First-principles data

Task: estimate the r2SCAN result for trigonal BaSn₂ in P3̄m1, no. 164.
Answer: D(EF) with spin-orbit interaction 0.03 per eV per atom

Q: What does r2SCAN give for La2IrPt3As4 in P-4m2?
A: The D(EF) with spin-orbit interaction is 0.31 per eV per atom.

Q: What does r2SCAN give for monoclinic ZrAu₆Al in C2/m, no. 12?
A: The D(EF) with spin-orbit interaction is 0.24 per eV per atom.

Q: What does r2SCAN give for monoclinic Y₄Pt₂Ga₅ in P2/m, no. 10?
A: The D(EF) with spin-orbit interaction is 0.51 per eV per atom.

Task: estimate the r2SCAN result for orthorhombic Nb₃Ru₃Ir₂ in Pmmm, no. 47.
Answer: D(EF) with spin-orbit interaction 0.60 per eV per atom and cohesive energy including spin-orbit coupling 6.67 eV per atom

Task: estimate the r2SCAN result for tetragonal Ta₃Nb₄Rh in P4/mmm, no. 123.
Answer: D(EF) with spin-orbit interaction 0.96 per eV per atom and cohesive energy including spin-orbit coupling 6.78 eV per atom

Task: estimate the r2SCAN result for orthorhombic Gd₃Mg₂Au₃Al in Amm2, no. 38.
Answer: D(EF) with spin-orbit interaction 0.60 per eV per atom

Q: What does r2SCAN give for Zr3Cu2AuAl3 in P-62m?
A: The D(EF) with spin-orbit interaction is 0.31 per eV per atom.

Task: estimate the r2SCAN result for monoclinic Ti₃AuC in P2₁/m, no. 11.
Answer: D(EF) with spin-orbit interaction 0.60 per eV per atom

Q: What does r2SCAN give for monoclinic La₂Pt₄Ge₃P in Pm, no. 6?
A: The D(EF) with spin-orbit interaction is 0.50 per eV per atom.

Q: What does r2SCAN give for orthorhombic La₂YRhPd₂Sn₃ in Amm2, no. 38?
A: The D(EF) with spin-orbit interaction is 0.36 per eV per atom.

Task: estimate the r2SCAN result for tetragonal TiPt₁₂Ga₃ in P4/mmm, no. 123.
Answer: D(EF) with spin-orbit interaction 0.54 per eV per atom

Task: estimate the r2SCAN result for orthorhombic HfZrCuSi₄ in Cmcm, no. 63.
Answer: D(EF) with spin-orbit interaction 0.25 per eV per atom and cohesive energy including spin-orbit coupling 5.43 eV per atom

Q: What does r2SCAN give for tetragonal CoPt in P4/nmm, no. 129?
A: The D(EF) with spin-orbit interaction is 0.91 per eV per atom and the cohesive energy including spin-orbit coupling is 4.95 eV per atom.

Q: What does r2SCAN give for orthorhombic SrAg₅Sn₇ in Imm2, no. 44?
A: The D(EF) with spin-orbit interaction is 0.35 per eV per atom.

Q: What does r2SCAN+rVV10 give for orthorhombic RbPtNpS₃ in Cmcm, no. 63?
A: The D(EF) with spin-orbit interaction is 0.39 per eV per atom.

Task: estimate the r2SCAN+rVV10 result for monoclinic Rb₃ThNp₂S₆ in C2/m, no. 12.
Answer: D(EF) with spin-orbit interaction 0.50 per eV per atom

Q: What does r2SCAN give for orthorhombic BaIrZn₂ in Cmcm, no. 63?
A: The D(EF) with spin-orbit interaction is 0.68 per eV per atom.

Q: What does r2SCAN give for orthorhombic Ag₄Au₄In₃ in Immm, no. 71?
A: The D(EF) with spin-orbit interaction is 0.30 per eV per atom.

Task: estimate the r2SCAN+rVV10 result for rhombohedral Y₇RuI₁₂ in R3̄, no. 148.
Answer: D(EF) with spin-orbit interaction 0.26 per eV per atom

Q: What does r2SCAN give for La2Ni3PtGa4 in P-4m2?
A: The D(EF) with spin-orbit interaction is 0.67 per eV per atom.

Q: What does r2SCAN give for HfV2Pd9 in I4/mmm?
A: The D(EF) with spin-orbit interaction is 0.36 per eV per atom.

Q: What does r2SCAN give for trigonal Ir₂Zn in P3̄m1, no. 164?
A: The D(EF) with spin-orbit interaction is 0.67 per eV per atom and the cohesive energy including spin-orbit coupling is 4.84 eV per atom.

Q: What does r2SCAN give for La2Pd3ZnSb4 in P-4m2?
A: The D(EF) with spin-orbit interaction is 0.27 per eV per atom.

Q: What does r2SCAN give for tetragonal NpRh₂Si₂ in I4/mmm, no. 139?
A: The D(EF) with spin-orbit interaction is 0.59 per eV per atom.

Q: What does r2SCAN give for Ta2Ni9Ir in P-1?
A: The D(EF) with spin-orbit interaction is 0.82 per eV per atom and the cohesive energy including spin-orbit coupling is 5.37 eV per atom.

Q: What does r2SCAN give for CaCoIrGe2 in I-4m2?
A: The D(EF) with spin-orbit interaction is 0.31 per eV per atom.

Task: estimate the r2SCAN result for tetragonal CaPd₂Au₄ in I4/mmm, no. 139.
Answer: D(EF) with spin-orbit interaction 0.33 per eV per atom

Q: What does r2SCAN give for tetragonal SrPtCuSb₂ in P4/nmm, no. 129?
A: The D(EF) with spin-orbit interaction is 0.26 per eV per atom.

Q: What does r2SCAN give for tetragonal VWPd₄ in P4/mmm, no. 123?
A: The D(EF) with spin-orbit interaction is 0.62 per eV per atom.

Q: What does r2SCAN give for monoclinic La₆Pt₃Te in P2₁/m, no. 11?
A: The D(EF) with spin-orbit interaction is 0.89 per eV per atom.

Task: estimate the r2SCAN result for monoclinic Mg₈Pt₂In in C2/m, no. 12.
Answer: D(EF) with spin-orbit interaction 0.32 per eV per atom